Simulation summary

* PbSiGe2 (Cm, no. 8): DFT (PBE) density of states within about 0.2 eV of the Fermi energy 0.096 states/eV per atom